First-principles data

HSE06 predicts that triclinic thallium carbodiimide (Tl2CN2) in P-1, triclinic has a computed VBM–CBM gap of 2.11 eV.

r2SCAN+SOC predicts that tetragonal BaSr2AlO4F in I4/mcm, tetragonal has a r2SCAN band gap with spin-orbit coupling of 5.18 eV.

r2SCAN+rVV10 predicts that trigonal PdPt3In2Te6 in P-3m1, trigonal has a Pd 4d PDOS per atom integrated over occupied states of 9.1, an occupied Pd 4d band center relative to the Fermi level of -3.70 eV, a Pt 5d PDOS per atom integrated over occupied states of 8.9, an occupied Pt 5d band center relative to the Fermi level of -4.08 eV, an In 5s PDOS per atom integrated over occupied states of 1.5 and an occupied In 5s band center relative to the Fermi level of -5.09 eV.

r2SCAN predicts that tetragonal Sr2MgCu3Ge4 in P-4m2, tetragonal has an incompressibility of 70 GPa.

r2SCAN gives orthorhombic CaMgCu in Cmcm, orthorhombic a stiffness matrix element C11 of 68.4 GPa, a stiffness matrix element C12 of 33.3 GPa, a stiffness matrix element C13 of 38.7 GPa, a stiffness matrix element C22 of 67.6 GPa, a stiffness matrix element C23 of 19.9 GPa and a stiffness matrix element C33 of 68.4 GPa.

r2SCAN gives monoclinic barium zinc orthosilicate (BaZnSiO4) in Cm, monoclinic a magnitude of e²qQ/h at the Zn site of 4.62 MHz, a highest ν_NQR(Zn) of 1.23 MHz, a Vzz at the Si nucleus of -0.178 ×10²¹ V/m² and a (Vxx − Vyy)/Vzz at the Si site of 0.25.

r2SCAN predicts that GaP in P42/mnm has an electron DOS effective mass of 0.45 m₀, a conduction band effective density of states Nc at 300 K of 7.5e+18 per cm³, a gap to the next-higher conduction band of 0.00 eV, an effective mass (holes) of 0.61 m₀, a hole density-of-states effective mass of 1.3 m₀ and a VB effective density of states at 300 K of 3.7e+19 per cm³. As measured, GaP (F-43m) has a hole mass of 0.5 m_e (298 K).

r2SCAN gives orthorhombic Sr3Pt2Au in Cmmm, orthorhombic a stiffness matrix element C11 of 85.4 GPa, a stiffness matrix element C12 of 39.4 GPa, a stiffness matrix element C13 of 35.7 GPa, a stiffness matrix element C22 of 88.0 GPa, a stiffness matrix element C23 of 37.6 GPa and a stiffness matrix element C33 of 91.3 GPa.

r2SCAN predicts that Hf2Nb2In in I4/mmm has a computed E_gap with SO coupling of 0.00 eV.

r2SCAN predicts that Cd2GaSbO6 in R3 has an average electron effective mass of 0.21 m₀.

r2SCAN gives tetragonal Sr2RhIr3Si4 in P-4m2, tetragonal a nearest-neighbour bond length d(Ir–Si) of 2.43 Å, a nearest-neighbour bond length d(Rh–Si) of 2.43 Å and a nearest-neighbour bond length d(Sr–Ir) of 3.21 Å.

r2SCAN predicts that orthorhombic Y4AgS2 in Cmcm, orthorhombic has a mean atoms-in-molecules (AIM) basin volume for Y of 18.5 Å³, a mean atoms-in-molecules (AIM) basin volume for Ag of 40.5 Å³ and a mean atoms-in-molecules (AIM) basin volume for S of 27.4 Å³.

r2SCAN gives monoclinic Mn2Au8Zn in C2/m, monoclinic a partial DOS of Mn 3d states at EF per eV and Mn atom of 0.29, a partial DOS of Au 5d states at EF per eV and Au atom of 0.057 and a partial DOS of Zn 3d states at EF per eV and Zn atom of 0.004.

r2SCAN+rVV10 predicts that triclinic rhenium heptafluoride (ReF7) in P-1, triclinic has an electron DOS effective mass of 11 m₀, a conduction band effective density of states Nc at 300 K of 9.5e+20 per cm³, a gap to the next-higher conduction band of 0.01 eV, an effective mass (holes) of 29 m₀, a hole density-of-states effective mass of 23 m₀ and a VB effective density of states at 300 K of 2.7e+21 per cm³.

r2SCAN+rVV10 shifted to the HSE06 gap predicts that triclinic C12H16Br4CuN2 in P-1, triclinic has a n∞ of 1.76, an electronic part of the relative permittivity (εel) of 3.11, a n(589 nm) of 1.86, a long-wavelength refractive-index anisotropy of 0.118, a birefringence (λ = 589 nm) of 0.189 and a direct optical absorption onset E_onset at 1 μm⁻¹ of 2.28 eV.

r2SCAN gives orthorhombic Mg8Au2In3 in Cmmm, orthorhombic a DOS at EF of 0.35 per eV per atom.